Calculated properties

[SevenNet-0 (machine-learned potential)] YSiGeTaO8 (No. 82): elastic Debye temperature = 454.8 K
[PET-OMat-S (machine-learned potential)] Al2AsP (P4/mmm): elastic Debye temperature = 444.2 K
[PET-MAD-S 1.6 (machine-learned potential)] scandium aluminum indium nitride (Sc2Al3InN6) (No. 12): elastic Debye temperature = 871.0 K
[PET-OMat-S (machine-learned potential)] Be2Zn4Te3Se3 (No. 8): elastic Debye temperature = 271.4 K
[PET-MAD-S 1.6 (machine-learned potential)] zirconium tungsten nitride (ZrW2N3) (No. 36): elastic Debye temperature = 541.7 K
[SevenNet-0 (machine-learned potential)] TiHfTaNbO8 (No. 2): elastic Debye temperature = 439.0 K
[GGA-PBE] WPN (No. 156): elastic Debye temperature = 541.7 K
[MACE-MPA-0 (machine-learned potential)] barium cadmium oxide (BaCdO2) (No. 123): elastic Debye temperature = 293.2 K